* Ti₄CN₂ (I4/mmm), on the lattice of Hf4CN2: PBEsol DOS near E_F (about ±0.2 eV) 0.732 states/eV per atom
* BiSb₃Se₃Te₃ (R3m): MACE-MPA-0+D3(BJ) (machine-learned potential) (remark: without LO-TO splitting) highest Γ-point phonon frequency 186 cm^-1
* ZrW₃TiC₅ (R3m): PBEsol DOS near E_F (about ±0.2 eV) 0.432 states/eV per atom
* In₂PAs (P4̄m2), +4.5% shear strain between [001] and [100]: SevenNet-l3i5+D3(BJ) (machine-learned potential) (remark: without LO-TO splitting) highest Γ-point phonon frequency 322 cm^-1